First-principles data

When Hf3Zr5N8 (P-6m2) (P-6m2 order with 38% unlike pairs) is calculated with DFT (PBEsol) (remark: doubtful: it includes the strain energy of another functional's geometry), the formation energy from the elements is -2.13 eV atom⁻¹.
When MgCd2Se3 (P3m1, #156) (ordered P3m1 structure with 33% unlike-atom pairs) is calculated with SevenNet-l3i5 (machine-learned potential), the formation energy from the elements is -0.83 eV atom⁻¹.
When WCu (Cmme, #67) is calculated with DFT (PBEsol) (remark: doubtful: it includes the strain energy of another functional's geometry), the formation energy from the elements is 0.25 eV atom⁻¹.
We ran DFT (PBE) on CdZn3Te4 (P-43m) and found that its formation energy from the elements is -0.45 eV atom⁻¹.